PBEsol predicts that ordered Mg$_{0.2}$Zn$_{0.8}$Pt (space group P4/mmm) (remark: without LO-TO splitting) has a highest zone-center phonon frequency of 302 cm⁻¹.

PBEsol gives Cu$_{2}$SiSe$_{3}$ (space group Cmc2$_{1}$) (remark: without LO-TO splitting) a highest zone-center phonon frequency of 420 cm⁻¹.

PBEsol gives TaRu2In (space group P4/mmm) (remark: without LO-TO splitting) a highest zone-center phonon frequency of 226 cm⁻¹.

MACE-MPA-0+D3(BJ) (machine-learned potential) predicts that BiGaO$_{3}$ (space group Pmc2$_{1}$) (remark: without LO-TO splitting) has a highest zone-center phonon frequency of 626 cm⁻¹.

PET-MAD-S 1.6 (machine-learned potential) gives SrAgBiSe$_{3}$ (space group P2$_{1}$/m) (remark: without LO-TO splitting) a highest zone-center phonon frequency of 159 cm⁻¹.

PET-OMat-S (machine-learned potential) gives Ti$_{2}$In$_{3}$ (space group P4/m) (remark: without LO-TO splitting) a highest zone-center phonon frequency of 221 cm⁻¹.

PET-OMat-S (machine-learned potential) predicts that Co$_{2}$Ni$_{8}$Zn (space group C2/m) (remark: without LO-TO splitting) has a highest zone-center phonon frequency of 266 cm⁻¹.

MACE-MPA-0 (machine-learned potential) predicts that Pd3Ge4 (space group R-3m) (remark: without LO-TO splitting) has a highest zone-center phonon frequency of 201 cm⁻¹.

SevenNet-0+D3(BJ) (machine-learned potential) gives AuGaSe$_{2}$ (space group Pna2$_{1}$) (remark: without LO-TO splitting) a highest zone-center phonon frequency of 245 cm⁻¹.

PBEsol gives AgCu$_{2}$Sn$_{4}$ (space group R-3m) (remark: without LO-TO splitting) a highest zone-center phonon frequency of 179 cm⁻¹.

PET-OMat-S (machine-learned potential) predicts that SrAg$_{2}$Zn (space group R-3m) (remark: without LO-TO splitting) has a highest zone-center phonon frequency of 152 cm⁻¹.

MACE-MPA-0 (machine-learned potential) predicts that Sr3In4Al2 (space group C2/m) (remark: without LO-TO splitting) has a highest zone-center phonon frequency of 231 cm⁻¹.